First-principles data

Q: What does r²SCAN give for V6MoMn (P4/mmm)?
A: The total magnetic moment per atom is 0.00 μ_B/atom.

Q: What does r²SCAN give for LaMgNi<sub>2</sub>Si<sub>2</sub> (P-3m1, no. 164)?
A: The total magnetic moment per atom is 0.00 μ_B/atom.

Task: estimate the r²SCAN result for ZnAl2O4 spinel (Fd-3m).
Answer: total magnetic moment per atom 0.00 μ_B/atom

Task: estimate the r²SCAN result for Si<sub>6</sub>V<sub>5</sub>W<sub>5</sub> (Cm, no. 8).
Answer: total magnetic moment per atom 0.00 μ_B/atom

Q: What does r2SCANh give for Rb16Li8GaAl7H48 (C2/m)?
A: The total magnetic moment per atom is 0.00 μ_B/atom.

Q: What does r²SCAN give for InPSr (Pnma, no. 62)?
A: The total magnetic moment per atom is 0.00 μ_B/atom.

Task: estimate the r²SCAN result for LaNO<sub>2</sub>Ti (I2<sub>1</sub>2<sub>1</sub>2<sub>1</sub>, no. 24).
Answer: total magnetic moment per atom 0.00 μ_B/atom

Q: What does r²SCAN give for N<sub>2</sub>O<sub>11</sub>Zr<sub>7</sub> (P1, no. 1)?
A: The total magnetic moment per atom is 0.00 μ_B/atom.

Q: What does r²SCAN give for CdCu<sub>2</sub>Zr (Fm-3m, no. 225)?
A: The total magnetic moment per atom is 0.00 μ_B/atom.

Task: estimate the r2SCAN+rVV10 result for BaLa<sub>3</sub>Se<sub>4</sub> (P6<sub>3</sub>/mmc, no. 194).
Answer: total magnetic moment per atom 0.00 μ_B/atom

Task: estimate the r2SCAN+rVV10 result for ordered In<sub>0.5</sub>Al<sub>0.5</sub>Te (I4/mcm, no. 140).
Answer: total magnetic moment per atom 0.00 μ_B/atom

Q: What does r2SCAN+rVV10 give for OPrSbZn (P4/nmm, no. 129) (remark: 4f moments left out)?
A: The total magnetic moment per atom is 0.00 μ_B/atom.

Task: estimate the r²SCAN result for Zr6ZnN (R-3) (remark: the magnetic order is undecided).
Answer: total magnetic moment per atom 0.15 μ_B/atom

Q: What does r2SCAN+rVV10 give for GeTe<sub>3</sub> (P1, no. 1)?
A: The total magnetic moment per atom is 0.00 μ_B/atom.

Task: estimate the r2SCAN+rVV10 result for NiAs-type MgTe.
Answer: total magnetic moment per atom 0.00 μ_B/atom

Q: What does r²SCAN give for Al<sub>16</sub>Fe<sub>7</sub>Ti<sub>6</sub> (Fm-3m, no. 225)?
A: The total magnetic moment per atom is 0.12 μ_B/atom.

Task: estimate the r2SCAN+rVV10 result for C<sub>6</sub>H<sub>5</sub>ON<sub>2</sub>Cl (P2<sub>1</sub>/c, no. 14).
Answer: total magnetic moment per atom 0.00 μ_B/atom

Q: What does r²SCAN give for Ge<sub>24</sub>PtSc<sub>4</sub>V<sub>23</sub> (C2, no. 5)?
A: The total magnetic moment per atom is 0.01 μ_B/atom.

Q: What does r²SCAN give for C<sub>2</sub>Nb<sub>2</sub>Zr (P-3m1, no. 164)?
A: The total magnetic moment per atom is 0.00 μ_B/atom.

Task: estimate the SCAN result for B<sub>2</sub>Li<sub>3</sub>O<sub>6</sub>Sc (P2<sub>1</sub>/c, no. 14).
Answer: total magnetic moment per atom 0.00 μ_B/atom

Q: What does r²SCAN give for Ag<sub>2</sub>CaZn<sub>3</sub> (Cmmm, no. 65)?
A: The total magnetic moment per atom is 0.00 μ_B/atom.

Q: What does r²SCAN give for B<sub>8</sub>Rh<sub>8</sub>ScTh (P-4m2, no. 115)?
A: The total magnetic moment per atom is 0.00 μ_B/atom.

Q: What does r²SCAN give for ordered PbIn<sub>1.875</sub>Al<sub>0.125</sub>O<sub>5</sub> (Cm, no. 8)?
A: The total magnetic moment per atom is 0.00 μ_B/atom.

Task: estimate the r²SCAN result for B<sub>2</sub>CaRh<sub>2</sub> (Fddd, no. 70).
Answer: total magnetic moment per atom 0.00 μ_B/atom